Computed values

We ran HSE on ZnMgLa2S5 (Cmc21, No. 36) and found that its calculated least direct gap is 2.24 eV and its calculated band gap with spin-orbit coupling is 2.00 eV.
We ran GW (G₀W₀@r2SCAN) on InScAg2O4 (P-3m1, No. 164) and found that its calculated least direct gap is 3.27 eV, its quasiparticle weight at valence top is 0.76, its quasiparticle weight at conduction bottom is 0.80, its calculated band gap with spin-orbit coupling is 2.31 eV and its calculated least direct gap with spin-orbit coupling is 3.22 eV.
We ran r²SCAN on Sr2AgGaF8 (C2/m) and found that its calculated least direct gap is 3.60 eV.
We ran HSE on C24H24MnN6O4 (P-1, No. 2) and found that its calculated least direct gap is 3.45 eV.
When InYTe2 (Amm2, No. 38) is calculated with r2SCAN+rVV10, the calculated least direct gap is 0.23 eV and the calculated band gap with spin-orbit coupling is 0.09 eV.
When LaTaP2O12S (Cc, No. 9) is calculated with HSE, the calculated least direct gap is 4.79 eV, the calculated band gap with spin-orbit coupling is 4.74 eV and the calculated least direct gap with spin-orbit coupling is 4.74 eV.
When Y2O4 (C2/m, No. 12) is calculated with GW (G₀W₀@r2SCAN), the calculated least direct gap is 6.66 eV, the quasiparticle weight at valence top is 0.78, the quasiparticle weight at conduction bottom is 0.83, the calculated band gap with spin-orbit coupling is 6.49 eV and the calculated least direct gap with spin-orbit coupling is 6.66 eV.
We ran HSE on Ir3Nb2MgSb3 (Cc, No. 9) and found that its calculated least direct gap is 1.26 eV, its calculated band gap with spin-orbit coupling is 1.15 eV and its calculated least direct gap with spin-orbit coupling is 1.25 eV.
When Li2CrCO7P (P21, No. 4) is calculated with HSE, the calculated least direct gap is 5.22 eV.
We ran HSE on Cs3MoF8 (I-42m) and found that its calculated least direct gap is 3.81 eV.
When Ce2Na2Cl7 (Imm2, No. 44) is calculated with HSE, the calculated least direct gap is 1.52 eV.
When CaGa4O7 (Pmn21) is calculated with HSE, the calculated least direct gap is 4.49 eV and the calculated band gap with spin-orbit coupling is 4.47 eV.